Formula  System  Theory  Remark  Transition-state energy (relative to the separated reactants) [eV]
a-SiO2 with an OH site density of 4.1 sites/nm²  reaction O-H* + GeH4 → O-GeH3* + H2, 1.45 nm² cell  ωB97M-V//r2SCAN+rVV10 with a CCSD(T) cluster correction  r2SCAN+rVV10 missed its lab check on barriers; one patch of a glass that a learned potential made; the slab has a lower form  1.56